Simulation summary

According to r²SCAN+rVV10//rev-vdW-DF2, MoO(PhEt) adsorbed on Mo(111) (PhEt: ethylbenzene) (remark: the same calculation in rev-vdW-DF2 missed its lab check) has a ΔE_form (ref. Mo(s), CH4(g), H2O(g), H2(g)) of 4.54 eV.

According to rev-vdW-DF2, the CHNH2/Ru(0001) adsorption system (remark: this method missed its lab check) has a ΔEf (vs. CH4(g), NH3(g), H2(g)) of 0.44 eV.

At the DFT-r2SCAN level, interstitial oxygen in amorphous indium zinc oxide (In:Zn = 2:1) (peroxide configuration when the defect charge is 0, one O coordinated to In at 2.17 and 2.18 Å, the other to In at 2.14 and 2.26 Å, Fermi energy at the conduction band edge, relative to ½O2) (remark: a learned potential made the glass; not checked against measurements, and a related check on crystals missed; one site in one model) shows an E^f (q = 0) of 0.68 eV and an E^f (q = -2) of -0.22 eV.

At the DFT-HSE06 level, interstitial molecular O2 in amorphous gallium zinc oxide (Ga:Zn = 1:2) (vs. gas-phase O2, Fermi level set to the CB edge, site by a void, relaxed structure for q = 0: triplet O2, zero metal coordination on each O) (remark: a learned potential made the glass; not checked against measurements, and a related check on crystals missed; without dispersion; one site in one model; includes a lasting rearrangement of the glass) shows an E^f (q = -1) of 0.65 eV.